{"formula": "ordered W0.5Mo0.5S1.5Se0.5", "sg": "Cm", "case": "+0.75% biaxial strain in the (100) plane", "xc": "GFN1-xTB (tight binding)", "remark": "doubtful: it relaxed to a cell whose proportions differ from the given one's by over 8%", "directionally averaged hole effective mass (harmonic mean) [mₑ]": 0.797, "elastic strain energy [meV/atom]": 1.251, "mean in-plane normal stress in the tension-positive convention [GPa]": 1.496}
{"formula": "ScInO3", "sg": "R-3c", "xc": "r²SCAN", "directionally averaged hole effective mass (harmonic mean) [mₑ]": 0.831}
{"formula": "ordered In0.4Ga0.6N", "sg": "C2", "case": "-2% uniaxial strain along [010]", "xc": "LDA", "directionally averaged hole effective mass (harmonic mean) [mₑ]": 0.197}
{"formula": "HfZrSnO6", "sg": "P3m1", "case": "at 5 GPa", "xc": "r2SCAN+rVV10", "directionally averaged hole effective mass (harmonic mean) [mₑ]": 0.969}
{"formula": "In5Ga3Se6S2", "sg": "P3m1", "case": "-0.8% uniaxial strain along [0001]", "xc": "PBE+D3(BJ)", "directionally averaged hole effective mass (harmonic mean) [mₑ]": 0.179, "elastic strain energy [meV/atom]": 0.219, "axial stress under uniaxial loading (tensile positive) [GPa]": -0.298}
{"formula": "ordered W0.5Mo0.5S0.75Se1.25", "sg": "Cm", "case": "-1% biaxial strain in the (100) plane", "xc": "optB88-vdW", "directionally averaged hole effective mass (harmonic mean) [mₑ]": 0.899}
{"formula": "Zn6MoWN8", "sg": "Pm", "case": "+1.5% biaxial strain in the (010) plane, other dimensions held", "xc": "r²SCAN", "directionally averaged hole effective mass (harmonic mean) [mₑ]": 1.396, "elastic strain energy [meV/atom]": 5.999, "mean in-plane normal stress in the tension-positive convention [GPa]": 5.218}
{"formula": "ordered Sn0.5Si0.5O2", "sg": "P2", "case": "-1% uniaxial strain along [010]", "xc": "PBEsol+D3", "directionally averaged hole effective mass (harmonic mean) [mₑ]": 4.667}
{"formula": "ordered CsSnCl1.5I1.5", "sg": "P-4m2", "xc": "GGA-PBE", "directionally averaged hole effective mass (harmonic mean) [mₑ]": 0.095}
{"formula": "LaScNb2O8", "sg": "I-4", "case": "+3% uniaxial strain along [001], other dimensions held", "xc": "GGA-PBEsol", "remark": "doubtful", "directionally averaged hole effective mass (harmonic mean) [mₑ]": 1.712}
{"formula": "ordered PbZr0.5Ti0.5O3", "sg": "P4mm", "xc": "GGA-PBE", "directionally averaged hole effective mass (harmonic mean) [mₑ]": 0.529}
{"formula": "MgCdZn8Se10", "sg": "P3m1", "case": "+3% biaxial strain in the (10-10) plane", "xc": "r²SCAN", "directionally averaged hole effective mass (harmonic mean) [mₑ]": 0.485, "elastic strain energy [meV/atom]": 13.61, "mean in-plane normal stress in the tension-positive convention [GPa]": 3.091}
{"formula": "Al3As2Sb", "sg": "P3m1", "xc": "GGA-PBE", "directionally averaged hole effective mass (harmonic mean) [mₑ]": 0.214, "Hill shear modulus [GPa]": 35.77, "E_Hill [GPa]": 89.24, "elastic modulus C11 [GPa]": 111.9, "elastic modulus C12 [GPa]": 34.52}
{"formula": "MgZn5O6", "sg": "Cm", "case": "-2.25% biaxial strain in the (001) plane, other dimensions held", "xc": "GGA-PBEsol", "directionally averaged hole effective mass (harmonic mean) [mₑ]": 0.631, "elastic strain energy [meV/atom]": 12.61, "mean in-plane normal stress in the tension-positive convention [GPa]": -7.636}
{"formula": "RbAu3S2", "sg": "C2/m", "xc": "GGA-PBE", "remark": "doubtful", "directionally averaged hole effective mass (harmonic mean) [mₑ]": 1.492}
{"formula": "Pb2ZrSnO6", "sg": "Amm2", "xc": "GGA-PBEsol", "remark": "doubtful", "directionally averaged hole effective mass (harmonic mean) [mₑ]": 0.640}
{"formula": "ordered AlAs0.5Sb0.5", "sg": "P-4m2", "xc": "GGA-PBEsol", "directionally averaged hole effective mass (harmonic mean) [mₑ]": 0.188}
{"formula": "Sc5Al3N8", "sg": "P2/m", "case": "Pm order with 54% unlike pairs", "xc": "GGA-PBE", "directionally averaged hole effective mass (harmonic mean) [mₑ]": 0.310, "total energy minus that of the Pm configuration in which 33% of pairs are unlike [meV/atom]": 53.11}
{"formula": "GeSi2N4", "sg": "P2_1/m", "xc": "GFN1-xTB (tight binding)", "directionally averaged hole effective mass (harmonic mean) [mₑ]": 2.093}
{"formula": "Ca3GeSe4", "sg": "Pmmm", "xc": "GGA-PBEsol", "remark": "doubtful", "directionally averaged hole effective mass (harmonic mean) [mₑ]": 0.473}
{"formula": "Ga6AsN5", "sg": "P31m", "case": "+1.6% biaxial strain in the (0001) plane", "xc": "GGA-PBE", "directionally averaged hole effective mass (harmonic mean) [mₑ]": 0.281, "elastic strain energy [meV/atom]": 6.339, "mean in-plane normal stress in the tension-positive convention [GPa]": 4.689}
{"formula": "Zr3Si3N8", "sg": "C2", "xc": "r²SCAN", "remark": "doubtful", "directionally averaged hole effective mass (harmonic mean) [mₑ]": 1.545}
{"formula": "ordered Mg0.5Zn0.5Cl2", "sg": "C2/m", "xc": "PBE+D3(BJ)", "remark": "doubtful", "directionally averaged hole effective mass (harmonic mean) [mₑ]": 1.341}
{"formula": "Li2CuW2O8", "sg": "P-1", "case": "+3% uniaxial strain along [100]", "xc": "GGA-PBE", "remark": "doubtful", "directionally averaged hole effective mass (harmonic mean) [mₑ]": 1.625}
{"formula": "magnesium metavanadate", "sg": "C2/m", "case": "+1.6% uniaxial strain along [100]", "xc": "GGA-PBEsol", "directionally averaged hole effective mass (harmonic mean) [mₑ]": 3.195, "elastic strain energy [meV/atom]": 0.201, "axial stress under uniaxial loading (tensile positive) [GPa]": 0.511}
{"formula": "BaSeS", "sg": "Cc", "xc": "PBE+D3(BJ)", "remark": "doubtful", "directionally averaged hole effective mass (harmonic mean) [mₑ]": 1.345}
{"formula": "In5Cl9", "sg": "R-3c", "xc": "vdW-DF2", "remark": "doubtful", "directionally averaged hole effective mass (harmonic mean) [mₑ]": 3.060}
{"formula": "ordered ZnS0.5Te0.5", "sg": "R3m", "case": "+0.8% biaxial strain in the (0001) plane", "xc": "GGA-PBEsol", "directionally averaged hole effective mass (harmonic mean) [mₑ]": 0.189, "elastic strain energy [meV/atom]": 0.945, "mean in-plane normal stress in the tension-positive convention [GPa]": 0.921}
{"formula": "MgZnO2", "sg": "Pmn21", "case": "+2% uniaxial strain along [010]", "xc": "mBJ", "remark": "doubtful", "directionally averaged hole effective mass (harmonic mean) [mₑ]": 1.335}
{"formula": "Ga2Al2GeO8", "sg": "C2/m", "xc": "GGA-PBE", "directionally averaged hole effective mass (harmonic mean) [mₑ]": 3.391}
{"formula": "Cd2Sc2InGaO8", "sg": "C2/m", "xc": "rev-vdW-DF2", "remark": "doubtful", "directionally averaged hole effective mass (harmonic mean) [mₑ]": 1.608}
{"formula": "SnGeO3", "sg": "C2/m", "xc": "vdW-DF-cx", "directionally averaged hole effective mass (harmonic mean) [mₑ]": 0.477}